Simulation summary

monoclinic Bi₂ClS₄Sc (space group C2/m), (010) face, thickness t = 7.8 Å by vdW-DF-cx => ionization potential 6.14 eV
AcNaTe₂, slab model of the (112̄0) surface, approximately 9 Å thick, {110} in cubic notation, with lanthanum replacing the outermost actinium by HSE06 hybrid DFT => ionization potential 5.12 eV
orthorhombic antiperovskite Ba₃OSi, (001) face, thickness t = 14.8 Å by r2SCAN+rVV10 => ionization potential 1.82 eV
rhombohedral MgPbS₂ (space group R3̄m), (112̄0) face, thickness t = 5.8 Å by r2SCAN meta-GGA => ionization potential 4.45 eV
tetragonal Li₃NbO₄ (space group I4/mmm), (100) face, thickness t = 4.1 Å by r2SCAN meta-GGA => ionization potential 6.15 eV
orthorhombic Ba₂Bi₂Zn (space group Cmc2₁), (100) face, thickness t = 7.3 Å by DFT (PBEsol) => ionization potential 3.43 eV
CsMgInAs2 (space group C2/m), (010) surface, 4.4 Å film by DFT (PBEsol) => ionization potential 4.12 eV
Cd4ZnS3Se2 (space group Cm), (010) surface, 4.1 Å film by DFT (PBEsol) => ionization potential 5.89 eV
monoclinic AsCuF₅ (space group C2/c), isolated sheet, 2-layer by rVV10 (remark: not the ground state) => ionization potential 8.09 eV
orthorhombic As₂La₃P (space group Immm), (001) face, thickness t = 12.9 Å by r2SCAN meta-GGA => ionization potential 3.48 eV
monoclinic Cl₂H₃Rb₅ (space group C2/m), (100) face, thickness t = 18.7 Å by optB88-vdW => ionization potential 2.63 eV
orthorhombic Br₂CaClNa (space group Cmcm), (100) face, thickness t = 8.2 Å by WC => ionization potential 6.22 eV
orthorhombic MoSSe₃W (space group Pmc2₁), isolated sheet, 1-layer slab by HSE06+D3 (remark: doubtful) => ionization potential 5.90 eV
RbLi2F3 (space group I4/mmm), (100) surface, 5.8 Å film by HSE06 hybrid DFT => ionization potential 8.20 eV
orthorhombic CoSnY (space group Pnma), (100) face, thickness t = 3.6 Å by EV93 => ionization potential 2.99 eV
orthorhombic Ag₂Se₃Sn (space group Cmc2₁), (010) face, thickness t = 3.7 Å by HLE16 => ionization potential 6.74 eV